Calculated properties

1. tetragonal BaSc4Zn5 (space group P4/mmm, No. 123): r2SCAN interband ε2 (3 eV) 9.6, interband ε2 (5 eV) 6.9